Simulation summary

r2SCAN meta-GGA run on In2AlPAs2 in P3m1, Ge substituting for As (site 3 of 4), 1 in 16 (remark: doubtful: the moment doesn't fit the electron count, so bands are partly filled on this k-mesh) finished: M_tot per cell = 0.556 μ_B, largest atomic spin magnetic moment = 0.109 μ_B
r2SCAN+rVV10 run on Sn5Si7 in #25, Co_Si defect (site 3 of 7), 1 of 14 replaced (remark: doubtful) finished: M_tot per cell = 0.375 μ_B, largest atomic spin magnetic moment = 0.593 μ_B
AK13 run on YSr2AsO6 in #148, Si_As defect, 1 of 4 replaced finished: M_tot per cell = 1.003 μ_B, largest atomic spin magnetic moment = 0.119 μ_B
MS-PBEl run on ordered GaTe0.5S0.5, Sn_Ga defect (next to 1 Ga and 3 Te) in a sheet, 1 of 18 replaced (remark: doubtful) finished: M_tot per cell = 0.500 μ_B, largest atomic spin magnetic moment = 0.107 μ_B